FrCeAuSe$_3$ (Cmcm) by r2SCAN+rVV10 -> mean Bader basin volume V$_{Bader}$ of Fr 40.8 Å³, mean Bader basin volume V$_{Bader}$ of Ce 19.2 Å³, mean Bader basin volume V$_{Bader}$ of Au 24.2 Å³, mean Bader basin volume V$_{Bader}$ of Se 33.2 Å³
Na$_4$U$_3$NpN$_8$ (R-3m) by r2SCAN -> mean Bader basin volume V$_{Bader}$ of Na 9.1 Å³, mean Bader basin volume V$_{Bader}$ of U 16.7 Å³, mean Bader basin volume V$_{Bader}$ of Np 17.8 Å³, mean Bader basin volume V$_{Bader}$ of N 17.0 Å³